DFT results

DFT-r2SCAN run on Bi solute atom in the Σ9 (221)/[1-10] symmetric tilt GB of face-centred cubic Cu, Cu-site substitution, d = 1.6 Å from the GB plane, GB area per solute 0.77 nm² (remark: this method missed its lab check) finished: solute segregation energy, referenced to a substitutional site in bulk Cu (negative values favour segregation) = -0.56 eV